First-principles data

r2SCAN+SOC run on cubic Hf6 N8 Sc1 (space group Fm-3m, No. 225), neutral boron interstitial defect, 60 atoms per supercell, pure elements as reference (remark: doubtful) finished: energy of formation = 1.14 eV
GGA-PBEsol run on orthorhombic Co3 Ni2 Pt3 (space group Immm, No. 71) finished: bulk elastic modulus = 246 GPa